[r2SCAN+D3(BJ)-ATM] orthorhombic Pt-Ag compound Pt5Ag3 (Amm2, #38) (remark: doubtful: it includes the strain energy of another functional's geometry): formation energy = -0.04 eV/atom
[r²SCAN] tetragonal Al2GaSb2As (I4mm, #107): formation energy = 0.00 eV/atom
[WC] TiMnO4 (P21/c) (remark: doubtful: it includes the strain energy of another functional's geometry): formation energy = -2.59 eV/atom
[DFT-LDA] trigonal Y2H2FBr3 (P3m1, #156) (remark: doubtful: it includes the strain energy of another functional's geometry): formation energy = -2.25 eV/atom
[MS1] trigonal zirconium tantalum carbide ZrTa5C4 (P3m1, #156): formation energy = -0.33 eV/atom
[HSE] Au8Zn2In (C2/m): formation energy = -0.17 eV/atom
[r²SCAN] rhombohedral InGe3O6H3 (R3m, #160): formation energy = -1.05 eV/atom
[r2SCAN+D3(BJ)] Ag2SbF8 (C2/m): formation energy = -1.95 eV/atom
[GGA-PBEsol] tetragonal Ca3Fe2O5Br2 (I4/mmm, #139) (remark: doubtful): formation energy = -2.14 eV/atom
[PET-OMat-S (machine-learned potential)] cubic lanthanum gold antimonide La3Au3Sb4 (I-43d, #220): formation energy = -0.97 eV/atom
[MS-B86bl] tetragonal cadmium antimonide CdSb2 (I4122, #98): formation energy = 0.00 eV/atom
[SCAN] orthorhombic Ta-Mo-Pt compound TaMoPt8 (Cmmm, #65) (remark: doubtful: it includes the strain energy of another functional's geometry): formation energy = -0.36 eV/atom
[HSE] tetragonal ordered CdSn0.5Si0.5P2 (I-4, #82): formation energy = -0.20 eV/atom
[PET-OMat-S (machine-learned potential)] trigonal VTi3S4Te4 (P3m1, #156) (remark: doubtful: it includes the strain energy of another functional's geometry): formation energy = -0.90 eV/atom
[SCAN] tetragonal silver yttrium telluride AgYTe2 (I-42d, #122) (remark: doubtful: it includes the strain energy of another functional's geometry): formation energy = -0.83 eV/atom
[GGA-PBEsol] orthorhombic Cu2CdSiSe2Te2 (Fmm2, #42): formation energy = -0.23 eV/atom
[GGA-PBEsol] rhombohedral NiB2SiO6 (R-3, #148): formation energy = -2.19 eV/atom
[HSE] tetragonal Li2CsICl2 (I-42m, #121): formation energy = -1.81 eV/atom
[r²SCAN] VWAl (P3m1): formation energy = -0.19 eV/atom
[GGA-PBEsol] monoclinic Cs2KHSe2O8 (C2/m, #12): formation energy = -1.34 eV/atom
[GGA-PBEsol] tetragonal gadolinium(III) arsenate (I41/a, #88): formation energy = -2.42 eV/atom
[SevenNet-0 (machine-learned potential)] monoclinic C5H4N2Se2 (P21/m, #11) (remark: doubtful: it includes the strain energy of another functional's geometry): formation energy = 0.03 eV/atom
[vdW-DF] trigonal Co-Au-Sn compound CoAuSn2 (P-3m1, #164): formation energy = 0.06 eV/atom
[GGA-PBEsol] ZrAu2Al (Fm-3m): formation energy = -0.60 eV/atom
[r²SCAN] LaZn2Si2N (P4/mmm) (remark: doubtful: it includes the strain energy of another functional's geometry): formation energy = -0.21 eV/atom
[r²SCAN] cubic Rh-Al compound Rh7Al (Fm-3m, #225): formation energy = -0.29 eV/atom
[r2SCAN+rVV10] tetragonal Ta-Rh-Fe compound Ta4RhFe3 (P4/mmm, #123): formation energy = -0.12 eV/atom
[GGA-PBEsol] Hf4TiBN4 (I4/m): formation energy = -1.73 eV/atom
[HSE] orthorhombic yttrium gold arsenide Y3Au4As4 (Immm, #71): formation energy = -0.74 eV/atom
[r²SCAN] monoclinic Sc4SiS4 (Cc, #9): formation energy = -1.59 eV/atom
[WC] Mn2Ga2Si (P-3m1) (remark: doubtful: it includes the strain energy of another functional's geometry): formation energy = -0.19 eV/atom
[WC] Na2ZnSnSe4 (Fmm2) (remark: doubtful: it includes the strain energy of another functional's geometry): formation energy = -0.71 eV/atom